DFT results

| crystal | case | method | energy of substitution [eV] |
|---|---|---|---|
| rhombohedral Bi2Se3 | Ir dopant on a Bi site, 1 of 14 replaced | r²SCAN+rVV10 | 1.21 |